[DFT (PBEsol)] ordered PbHgS0.5Te1.5 (C2/m): V/N = 28.3 A^3/atom
[DFT (PBEsol)] Cu3AuSn6 intermetallic (R-3m): V/N = 21.1 A^3/atom
[r2SCAN meta-GGA] La3Ni2 intermetallic (I4/mmm): V/N = 25.9 A^3/atom
[DFT (PBEsol)] LaZn2Si2N (P4/mmm): V/N = 16.1 A^3/atom